According to DFT (r2SCAN), IrO6RuSn (No. 102) has a field gradient Vzz (Sn) of 10.1 ×10²¹ V/m², a field gradient's asymmetry (Sn) of 0.03, a field gradient Vzz (Ru) of 14.4 ×10²¹ V/m², a field gradient's asymmetry (Ru) of 0.02, a quadrupole coupling size (Ru) of 160 MHz and a highest NQR line (Ru) of 48.1 MHz. At the DFT (r2SCAN) level, CaIn4Rh2Sr (No. 38) shows a field gradient Vzz (Sr) of 5.03 ×10²¹ V/m², a field gradient's asymmetry (Sr) of 0.83, a quadrupole coupling size (Sr) of 37.1 MHz, a highest NQR line (Sr) of 5.82 MHz, a field gradient Vzz (Ca) of -2.97 ×10²¹ V/m² and a field gradient's asymmetry (Ca) of 0.85. According to DFT (r2SCAN), CoMn2Ru (No. 44) has a field gradient Vzz (Co) of -1.40 ×10²¹ V/m², a field gradient's asymmetry (Co) of 0.29, a quadrupole coupling size (Co) of 14.2 MHz, a highest NQR line (Co) of 3.01 MHz, a field gradient Vzz (Ru) of -2.30 ×10²¹ V/m² and a field gradient's asymmetry (Ru) of 0.58. At the DFT (r2SCAN) level, S5SiY5 (No. 12) shows a field gradient Vzz (Si) of 0.60 ×10²¹ V/m² and a field gradient's asymmetry (Si) of 0.83.